DFT-PBEsol gives SrTiIr (P4/nmm) a formation energy of -0.5 eV/atom.
r2SCAN+SOC gives K4ZnSb2 (R-3m) an electron effective mass m* of 0.25 m₀.